Computed values

At the DFT (PBEsol) level, the (110) surface of CoNiCu intermetallic (I4mm) (5.2 Å thick) shows a net spin moment of 0.83 μ_B/atom. According to DFT (PBE), a (110)-oriented film of manganese platinum antimonide (MnPtSb) (thickness ≈ 11 Å) has a net spin moment of 1.35 μ_B/atom. At the DFT (PBEsol) level, the (110) surface of CoCu2 intermetallic (Fm-3m) (9.8 Å thick) shows a net spin moment of 0.62 μ_B/atom. At the DFT (PBEsol) level, the rutile MnO2(100) surface (6.7 Å thick) (remark: not the ground state) shows a net spin moment of 1.00 μ_B/atom.